Calculated properties

| Compound | Space group | Case | Method | Remark | Enthalpy relative to the P4/nmm structure [meV/atom] |
|---|---|---|---|---|---|
| ZrNi | R-3m | under 7.5 GPa | MS2 | doubtful: it includes the strain energy of another functional's geometry | 172.2 |
| Pb$_{2}$SSe | Pmm2 | under 1.5 GPa | r2SCAN+rVV10 | doubtful: it includes the strain energy of another functional's geometry | 3.81 |